DFT results

compound & symmetry & system & method & remark & formation energy [eV] \\
\hline
SnSi$_6$ & C2/m, monoclinic & neutral vacant Si site (site 6 of 6), 42-atom cell, Sn-rich & r2SCAN & - & 2.32 \\
BaMg$_2$PtAu & I4mm, tetragonal & neutral Pt-on-Au antisite, 25-atom cell, from the pure elements & LDA & doubtful: it includes the strain energy of another functional's geometry & -0.20 \\